Computed values

| Compound | Symmetry | System | Method | Remark | Equilibrium activation energy for diffusion by the N vacancy mechanism, relative to its most stable site (Zr-rich limit) [eV] | Q (V_N mechanism, equilibrium, N-rich, from the most stable site) [eV] |
|---|---|---|---|---|---|---|
| ZrN | Fm-3m, No. 225 | solute Os atoms, chemical potentials bounded by the elemental phases or spontaneous vacancy formation, competing compounds not considered | optB86b-vdW on r²SCAN geometries | the same calculation in r2SCAN missed its lab check | 3.19 | 10.64 |